Calculated properties

the reaction NH3* + Cl* → NH2* + HCl* on Rh(111) was studied in RPBE//rev-vdW-DF2 (remark: not checked against measurements), where its ΔE_rxn (species adsorbed separately) equals 1.58 eV.

Within LAK on r2SCAN geometries, SnO₂ (P42/mnm) at a substitutional Nb doping level of 8.6×10²⁰/cm³ (3.12% of Sn positions) (periodic dopants in charge state q = 0, undoped lattice parameters from r2SCAN, w/o SOC) (remark: not checked against measurements) is found to have a calculated intrinsic band gap of the host material of 2.192 eV.

the gas-phase dissociation InMe(OH2)⁻ (in loosely held pieces) → InMe⁻ + H2O was studied in ωB97M-V//ωB97X-D3(BJ) (remark: not checked against measurements), where its ΔE_diss(0 K) equals 0.33 eV.

Within B2GP-PLYP-D3(BJ)//ωB97X-D3(BJ), gas-phase dissociative attachment (e + Si(GeH₃)Cl₃ → GeH₃ + SiCl₃⁻) (remark: not checked against measurements) is found to have a thermochemical threshold Eth(0 K) of 0.34 eV.

Within LAK on r2SCAN geometries, an O atom (bonded to 1 In, 1 Ga and 1 Zn; 2.97 Å from the defect) at an O vacancy holding one H (charge +1; as H on metal; the missing O was bonded to 2 In and 2 Zn; nearest metals Zn at 1.8 Å, In at 2.2 Å, Zn at 2.6 Å, In at 3.1 Å and Ga at 3.1 Å) in amorphous In-Ga-Zn-O (In:Ga:Zn = 3:1:1) (remark: such values missed their lab check; a learned potential made the glass) is found to have a ¹⁷O C_Q of 4.07 MHz.

Within HISS, the Rh_Hf defect in m-HfO₂ (total spin moment of 1 μB in the 0 charge state and 0 μB in the -1 charge state) (remark: such values missed their lab check) is found to have a Franck–Condon shift dFC in charge state 0, from the geometry of charge state -1 of 0.86 eV, a Huang–Rhys S of the final charge state 0 after a vertical transition at the geometry of charge state -1 of 15, an effective phonon energy ħΩ in charge state 0, along the 0/-1 configuration coordinate of 49 meV, a Franck–Condon shift dFC in charge state -1, from the geometry of charge state 0 of 0.89 eV, a Huang–Rhys S of the final charge state -1 after a vertical transition at the geometry of charge state 0 of 16 and an effective phonon energy ħΩ in charge state -1, along the 0/-1 configuration coordinate of 50 meV.

The reaction BH2* → BH* + H* (decomposition of an adsorbed fragment; the group's H moves to a surface Ge atom that is three or more bonds from its site, and its B atom bonds to a surface Ge atom that is two bonds from its site) at the two atoms of one dimer (Ge-BH2 and Ge-H) on Ge(001) 2×1 surface without co-adsorbates (surface supercell of 2.56 nm²) was studied in r2SCAN+rVV10 (remark: not checked against measurements; a state with two lone dangling bonds may have a lower, spin-polarized form; the surface rearranged as it relaxed), where its ΔE_rxn equals 0.47 eV.

Within optB88-vdW//r2SCAN+rVV10, the reaction C2H5O* + H2 → EtOH + H* at a full inhibitor layer of ethanol (bound by EtOH → C2H5O* + ½ H2; 5.7 per nm²) on pristine Ru(0001) (supercell area of 1.57 nm²) (remark: r2SCAN+rVV10 missed its lab check on layers' densities and losses; a barrierless path may exist; a higher saddle may lie on the way; includes a rearrangement of the surface; the adsorbed molecule has a nearly broken bond) is found to have a reaction barrier from the adsorbed state of 0.29 eV.

the P21/c monoclinic phase of ZrO₂ with Ba dopants at 3.12% of cation sites and charge-neutralizing O vacancies at 1.56% of sites (εxx = εyy = +1% referred to the polar phase's (111) plane, this phase's own lowest-energy orientation, one SQS realization, Zr₃₁BaO₆₃) was studied in HSE06 on r2SCAN+rVV10 geometries (remark: not checked against measurements), where its relative energy (polar Pca2_1 film = 0) equals 24.3 meV per formula unit.

A surface Ga atom (bonded to 3 O, and to N of the adsorbate; 1.9 Å below the adsorbate-free surface's top heavy atom) beside reacted Ti(NMe2)4 (split into C6H18N3Ti (on O and Zn) and C2H6N (on Ga)) on bare amorphous InGaZnO4 (coverage 0.86 per nm²) was studied in HSE06 ΔSCF on r2SCAN+rVV10 geometries (remark: its lab check passed, but had no case like this; one small patch, and a learned potential made the glass; its calibration, in a metal, may not carry over; other products may be lower), where its Ga 2p3/2 XPS binding energy referred to the vacuum level of the surface before adsorption and calibrated to a single measured peak equals 1122.87 eV.

Within r2SCAN+rVV10//rev-vdW-DF2, the CH₂CHCH* + O* → CHCHCH* + OH* step on the (110) surface of Mo (remark: the same calculation in rev-vdW-DF2 missed its lab check) is found to have a ΔE‡ from the separately adsorbed reactants of 1.37 eV.

one Hf atom on free-standing monolayer 1T-SnS2 with one S vacancy in the upper face was studied in RPBE on r2SCAN+rVV10 geometries (remark: not checked against measurements; may not be converged; the highest hop lies on one face, not in the crossing; a lower state that displaces an atom of the sheet isn't counted), where its barrier to cross the sheet from its most stable binding site equals 3.32 eV.

gaseous AuCl(PMe3) (name: chloro(trimethylphosphine)gold) was studied in PBE0-D3(BJ)//ωB97X-D3(BJ) (remark: not checked against measurements), where its vertical IE equals 8.90 eV and its IP_ad equals 8.68 eV.

gaseous InCl(AsH3) (name: (arsine)chloroindium) was studied in ωB97M-V//ωB97X-D3(BJ), where its indium 5s content of the orbital vacated by vertical electron removal equals 45 %, its chlorine 3p content of the orbital vacated by vertical electron removal equals 27 %, its indium 5p content of the orbital vacated by vertical electron removal equals 11 %, its arsenic 4p content of the orbital vacated by vertical electron removal equals 9 % and its RMS radius of the orbital vacated by vertical ionization equals 2.3 angstrom.

the F-43m phase of GaAs with Si-for-Ga substitution at 6.25% of the Ga positions (doping level 1.4×10²¹ cm⁻³) (periodic dopants in charge state q = 0, undoped lattice parameters from r2SCAN, w/o SOC) was studied in LAK on r2SCAN geometries (remark: the same calculation in HSE06 missed its lab check; the sampled k-points may miss some valleys), where its absorption-edge blueshift for the pristine host with as many added electrons and a uniform compensating background equals 0.743 eV, its optical effective mass of the undoped host with the same number of electrons added in a jellium background equals 0.248 m0 and its bare plasma energy of the jellium-doped host at the same electron density equals 2.76 eV.

Within optB88-vdW//rev-vdW-DF2, the surface reaction SiCl₂CH₃_ads → CH₃_ads + SiCl₂_ads on CoSi₂(111), Si termination (remark: not checked against measurements) is found to have a ΔE_rxn (species adsorbed separately) of 0.18 eV.

Within DFT (r2SCAN), Mg_Si-Mg_Si in α-quartz SiO₂ (charge state 0) (remark: such values missed their lab check) is found to have an initial-state Si 2p BE shift vs. pristine bulk (one atom, 4.4 Å from defect center) of 0.37 eV, an initial-state O 1s BE shift vs. pristine bulk (one atom, 4.8 Å from defect center) of 1.05 eV and an initial-state O 1s BE shift vs. pristine bulk (one atom, 4.9 Å from defect center) of 0.79 eV.

The reaction Si-CH3 + NH3 → Si-NH2 + CH4 of one molecule with one Si-CH3 bond in Si₂₇C₁₈O₄₅H₅₄ model of porous organosilicate glass (SiCOH) with two methyls for every three silicon atoms (one typical bond, r = 1.83 Å, θ(Si–C–X) = 110°/110°/112°, nearest neighbors of attacked Si: 3 O and 1 C, of leaving C: 3 H and 1 Si) was studied in PBE0-D3(BJ) on r2SCAN+rVV10 geometries (remark: the same calculation in r2SCAN+rVV10 missed its lab check on reaction energies; the glass is a bond-switching model), where its reaction energy ΔE (from the isolated molecule and bare glass, byproduct released as gas, negative if favorable) equals -0.62 eV.

Within scalar-relativistic r2SCAN, the isolated neutral As–Rb diatomic system (energetically lowest electronic state obtained) is found to have an energy of the highest occupied orbital at an internuclear distance of 0.7 Å of -3.61 eV, an energy of the highest occupied orbital at an internuclear distance of 0.8 Å of -3.68 eV, an energy of the highest occupied orbital at an internuclear distance of 0.9 Å of -3.77 eV, an energy of the highest occupied orbital at an internuclear distance of 1 Å of -3.85 eV, an energy of the highest occupied orbital at an internuclear distance of 1.1 Å of -3.91 eV and an energy of the highest occupied orbital at an internuclear distance of 1.2 Å of -3.95 eV.

Si₃H₈* + Cl* → SiH₃SiH₂SiH₂* + HCl* on Si-terminated tetragonal MoSi₂(112) was studied in harmonic transition-state theory on RPBE//rev-vdW-DF2, where its log10 of the forward rate coefficient in s⁻¹ per surface site at 200 °C, for unit coverages of the reactants equals -4.6, its log10 of the forward rate coefficient in s⁻¹ per surface site at 300 °C, for unit coverages of the reactants equals -1.6, its log10 of the forward rate coefficient in s⁻¹ per surface site at 400 °C, for unit coverages of the reactants equals 0.4 and its log10 of the reverse rate constant in s⁻¹ at 300 °C, per site at unit coverages equals 3.2.

the reaction IrF₆* + AlCl₃* → IrF₅* + AlCl₃F* on the Al/Ir-terminated IrAl(110) surface was studied in harmonic transition-state theory on rev-vdW-DF2 (remark: this method missed its lab check on barriers; the surface itself rearranges; only an estimate, as no saddle converged), where its log10 of the forward rate coefficient in s⁻¹ per surface site at 200 °C, for unit coverages of the reactants equals 6.3, its log10 of the forward rate coefficient in s⁻¹ per surface site at 300 °C, for unit coverages of the reactants equals 7.3 and its log10 of the forward rate coefficient in s⁻¹ per surface site at 400 °C, for unit coverages of the reactants equals 8.0.

Within r2SCAN+rVV10, a top Zn atom (originally bonded to 4 F and 1 O) carrying 2 H (the surface has 2 F fewer) on fluorinated wurtzite ZnO (101̄0) surface with an F coverage of 11.9 nm⁻² (cell area 1.34 nm²) (remark: a state may be metastable; the surface is metastable, as it has a lower form) is found to have a Bader atomic charge of Zn of 1.08 e, a net Bader charge of all ligands of -0.77 e, an outward displacement Δz of the zinc atom of 1.46 angstrom, a shortest zinc–surface bond length of 1.92 angstrom and a no. of Zn-surface bonds left of 2.

Within r2SCAN+rVV10, the reaction Mo(PhEt)2 → C16H19Mo* + H* (by C-H scission, on the surface's metal atoms; Mo(PhEt)2 = bis(ethylbenzene)molybdenum) at a full inhibitor layer of aniline (bound by aniline → C6H6N* + ½ H2; 4.5 per nm²), less one molecule per cell, on clean TiN(100) (supercell area of 1.78 nm²) (remark: not checked against measurements; a structure isn't fully relaxed; other bonds change too) is found to have a ΔE‡ relative to the separated reactants of 0.93 eV, a transition-state energy difference between the inhibited and uninhibited surfaces (inhibited − uninhibited, each at its best site) of 1.00 eV and a ΔEr for forming the adsorbed products from the non-interacting reactants of 0.75 eV.

the gas-phase dissociation SiMe3(O2CH)⁺ → SiMe2(O2CH) + CH3⁺ was studied in ωB97M-V//ωB97X-D3(BJ) (remark: not checked against measurements), where its ΔE_diss(0 K) equals 4.37 eV.

dissociative electron ionisation of an isolated ReOF molecule into ReO⁺, atomic fluorine and 2 outgoing electrons was studied in r2SCAN-D4//ωB97X-D3(BJ) (remark: not checked against measurements; a ground state's spin is unsure), where its thermochemical threshold Eth(0 K) equals 14.43 eV.

The reaction O-H* + MoO2Cl2 → O-MoO2Cl* + HCl at a full inhibitor layer of aniline (bound by aniline + OH* → C6H6N* + H2O; 4.5 per nm²) on non-crystalline Al₂O₃ with 7.2 surface OH groups per square nanometer (surface cell area 1.11 nm², p = 10 Pa) was studied in transition-state theory on rev-vdW-DF2//r2SCAN+rVV10 (remark: not checked against measurements; an unconfirmed saddle; one patch of a glass that a learned potential made; the slab has a lower form; with estimated vibrations), where its log10 of the site-normalised net rate (s⁻¹) at 250 °C, parallel reactions not considered equals -17.4, its log10 of the site-normalised net rate (s⁻¹) at 400 °C, parallel reactions not considered equals -13.6 and its log10 of the site-normalised net rate (s⁻¹) at 550 °C, parallel reactions not considered equals -11.1.

Within LDA on PBEsol geometries, randomly placed Si atoms on Rh sites in orthorhombic RhSi (Pnma, no. 62) (3.0 defects per 100 lattice sites, i.e. 6% of the Rh sublattice) (remark: a cell changed shape, which a film might not allow) is found to have a g(EF), electronic density of states per atom at the Fermi level of 0.25 states/(eV atom).

Within HSE06 (partly with r2SCAN force constants) + T-matrix and Boltzmann transport, the Ge_B defect in c-BP (+1 charge state, 1 × 10²⁰ defects per cm³, excluding phonon scattering by free carriers) (remark: the same calculation in r2SCAN missed its lab check on dopants that give free carriers; from a small supercell, whose images affect the defect strongly) is found to have a κL (300 K, defect mass perturbation only) of 186 W/(m K) and a phonon thermal conductivity at 300 K with defect-induced force-constant changes but no mass difference of 376 W/(m K).

Vacancy-mediated Ru diffusion in tetragonal IrO₂ (P4₂/mnm, no. 136) (substituting for Ir, as a complex with a vacant Ir site) was studied in DFT (r2SCAN), where its Bader charge on Ru in the most stable configuration equals 2.00 e, its magnetic moment of Ru in the lowest-energy state equals 1.03 Bohr magnetons, its relaxation volume in the lowest-energy state equals -3.1 Å3 and its shortest Ru-O distance in the lowest-energy state equals 1.86 angstrom.

A Ga atom (with a share of the trapped electrons; neighbours O at 1.83, 1.89 and 1.90 Å; nearest metal Zn at 2.60 Å; 1.55 Å from the defect) at an O vacancy (charge 0; the missing O was bonded to 1 Ga and 2 Zn; nearest metals Ga at 1.6 Å, Zn at 1.6 Å, Zn at 1.7 Å, Zn at 3.2 Å and Ga at 3.3 Å) in amorphous gallium-zinc oxide (1:5 Ga:Zn) was studied in LAK on r2SCAN geometries (remark: such values missed their lab check; a learned potential made the glass), where its quadrupole interaction constant C_Q of the ⁷¹Ga nucleus equals -15.4 MHz and its asymmetry parameter η of the electric field gradient tensor equals 0.04.

One CH4 molecule in amorphous Si₄O₅N₂ network (at one cell's bottleneck, in a ring of 9 Si, 2 N and 7 O atoms, centred 1.94 Å from the nearest atom of the undisturbed glass, closest contact H to N 2.05 Å, at the transition state) was studied in r2SCAN+rVV10 (remark: a learned potential made the glass), where its molecular Bader charge equals 0.00 e, its r_max (longest bond in the molecule) equals 1.087 angstrom, its maximum host-atom displacement equals 0.61 angstrom and its glass deformation energy E_def equals 1.27 eV.

The reaction SiMe3(NMe2) → SiMe3* + NMe2* (SiMe3(NMe2) = (dimethylamino)trimethylsilane) on amorphous Ta2O5 with 4.7 OH per nm² (1.27 nm² cell) was studied in rev-vdW-DF2//r2SCAN+rVV10 (remark: not checked against measurements; one patch of a glass that a learned potential made; the slab has a lower form), where its ΔEr for forming the adsorbed products from the non-interacting reactants equals -1.18 eV.